First-principles data

Calculations on Y on Al's site next to Y on Al's site in wurtzite AlN (P63mc) (charge -1, spin 1/2, about Cs symmetry, nucleus: Al with 4 N at 1.86 to 1.94 Å, 3.08 Å from the atom with the most spin) with HSE06 (remark: the isotropic part lacks core polarization) yield a ²⁷Al Fermi contact coupling A_iso of 30.0 MHz and a ²⁷Al anisotropic hyperfine constant b (A∥ = a + 2b) of 8.85 MHz.